Computed values

| formula | symmetry | system | functional | remark | result |
|---|---|---|---|---|---|
| Mn3Ni2 | Immm | - | optB86b-vdW | doubtful | net spin moment 0.00 μ_B/atom |
| CsMgAuSe2 | Cmme | - | PBEsol | doubtful | hole effective mass (harmonic mean over directions) 0.464 m0 |
| Al3BSbAs3 | Amm2 | - | SevenNet-0 (machine-learned potential) | - | Voigt–Reuss–Hill shear modulus 30.25 GPa; polycrystalline Young's modulus (Hill) 79.22 GPa; maximum zone-centre phonon frequency ω_max of the modelled cell 523.3 cm-1; energy relative to the composition-weighted average of Al3BSb4 and Al3BAs4 in their Amm2 forms -44.22 meV per atom; VRH Poisson's ratio 0.309; theoretical Vickers hardness (H_v, empirical model) 4.568 GPa |
| MoNi5 | Cmmm | - | MACE-MPA-0 (machine-learned potential) | - | bulk modulus 204 GPa |
| Sc2S2Te | Immm | +3% biaxial strain in the (100) plane | HSE06 | - | theoretical band-gap energy 1.46 eV |
| Ni2Al | I4/mcm | at 8 GPa | r2SCAN | - | lattice parameter a 5.282 Å; c lattice constant 4.896 Å; density 7.021 g/cm3; average nearest-neighbor distance 2.311 Å; avg. NN distance at the Al site (10 neighbors) 2.367 Å |
| AgHg2InS4 | I-42m | +2% uniaxial strain along [001] | LDA | - | cell volume per atom 24.2 Å3/atom |
| Bi2Sb2SSeTe4 | Cm | -1% uniaxial strain along [001] | rVV10 | - | cell volume per atom 32.3 Å3/atom |